First-principles data

* GaAlIn2SSe3 (space group P3m1, No. 156), -0.8% uniaxial deformation along [1-100]: PET-MAD-S 1.6+D3(BJ) (machine-learned potential) E(ε) − E(0) 0.383 meV per atom, uniaxial stress (+ tensile, − compressive) -0.596 GPa
* BiCuF4 (space group R-3m, No. 166), at 7.5 gigapascals: r²SCAN theoretical Eg^dir 1.279 eV
* GaInAsSb (space group Pmm2, No. 25), at 4.5 gigapascals: mBJ theoretical E_gap 0.42 eV
* Ti2MoIr (space group Fm-3m), on the lattice of Ti2MoAl: PBEsol mean nearest-neighbour distance 2.722 Å, avg. NN distance at the Ir site (8 neighbors) 2.722 Å